Computed values

Task: estimate the HSE06 (partly with r2SCAN force constants) + T-matrix and Boltzmann transport result for a La_Al center in zinc-blende AlP (F4̄3m) (uncharged) (remark: the same calculation in r2SCAN missed its lab check; from a small supercell, whose images affect the defect strongly).
Answer: 300 K lattice thermal conductivity at a defect density of 1E17 cm-3 104 W/(m K), κ_lat(300 K) at a defect concentration of 1×10¹⁸ cm⁻³ 100 W/(m K), lattice thermal conductivity (LTC) with 1 × 10^19 defects/cm^3 at T = 300 K 81.2 W/(m K), phonon thermal conductivity at 300 K and a defect density of 1 × 10²⁰ cm⁻³ 38.1 W/(m K) and lattice part of the thermal conductivity at 300 K with 1 × 10²¹ defects per cm³ 10.2 W/(m K)

Task: estimate the r2SCAN + T-matrix and Boltzmann transport result for a Si_N center in wurtzite AlN (P6₃mc) (defect conc. 1E20/cm3, q = +1, 2 unpaired e⁻, directional avg., excl. free-carrier scattering) (remark: this method missed its lab check on dopants that give free carriers; the defect's scattering is probably a little low; leaves out scattering by the defect's spin or reorientation).
Answer: lattice thermal conductivity at 300 K with defect scattering from force-constant changes only 92.6 W/(m K)

Q: What does r2SCAN + T-matrix and Boltzmann transport give for a Pᵢ center in bixbyite In₂O₃ (Ia3̄) (defect charge +5, concentration 1e20 cm⁻³, carrier-phonon scattering not included) (remark: this method missed its lab check on dopants that give free carriers; the defect's scattering is probably a little low; rough, as an atom is too loosely held to be harmonic)?
A: The κL (300 K, massless defect, IFC perturbation only) is 5.39 W/(m K).

Task: estimate the HSE06 (partly with r2SCAN force constants) + T-matrix and Boltzmann transport result for a Mn_Zn center in zincite (ZnO) (defect conc. 1E20/cm3, q = +1, 4 unpaired e⁻, directional avg., excl. free-carrier scattering) (remark: the same calculation in r2SCAN missed its lab check on dopants that give free carriers; leaves out scattering by the defect's spin or reorientation; from a small supercell, whose images affect the defect strongly).
Answer: κL (300 K, defect mass perturbation only) 53.7 W/(m K)

Task: estimate the r2SCAN + T-matrix and Boltzmann transport result for H on C's site in 4H-SiC (P63mc) (4H polytype, quasi-cubic (k) C site, charge -1, H relaxed off the site, no free-carrier scattering, 1e20 defects/cm³, averaged over directions) (remark: this method missed its lab check on dopants that give free carriers; the defect's scattering is probably a little low; rough, as a distortion around the defect is nearly unstable).
Answer: lattice thermal conductivity (T = 300 K, boundary mean free path Λb = 20 nm) 23.1 W/(m K), lattice thermal conductivity (T = 300 K, boundary mean free path Λb = 100 nm) 43.8 W/(m K) and lattice thermal conductivity (T = 300 K, boundary mean free path Λb = 1000 nm) 61.6 W/(m K)

Q: What does r2SCAN + T-matrix and Boltzmann transport give for an In_Zn center in sphalerite ZnTe (defect charge +1, concentration 1e20 cm⁻³, carrier-phonon scattering not included) (remark: this method missed its lab check on dopants that give free carriers; the defect's scattering is probably a little low; the change in the bonds probably reaches beyond the atoms calculated)?
A: The lattice thermal conductivity at 300 K with defect scattering from force-constant changes only is 17.1 W/(m K).

Task: estimate the PBEsol (partly with r2SCAN force constants) + T-matrix and Boltzmann transport result for a Sb_Ga center in rhombohedral ZnInGaO₄ (zinc indium gallium oxide) (R3m) (ordered model, charge q = 0, n_def = 1×10²⁰ cm⁻³) (remark: the same calculation in r2SCAN missed its lab check; the real, disordered material conducts heat much less well).
Answer: κL ∥ c at 300 K 12.4 W/(m K)

Q: What does HSE06 (partly with r2SCAN force constants) + T-matrix and Boltzmann transport give for Mn on Ga's site in beta-Ga2O3 (C2/m) (octahedral Ga site, neutral, 4 unpaired electrons, 1e20 defects/cm³, averaged over directions) (remark: the same calculation in r2SCAN missed its lab check; leaves out scattering by the defect's spin or reorientation)?
A: The κL (300 K, defect mass perturbation only) is 16.2 W/(m K) and the lattice thermal conductivity at 300 K with defect scattering from force-constant changes only is 15.6 W/(m K).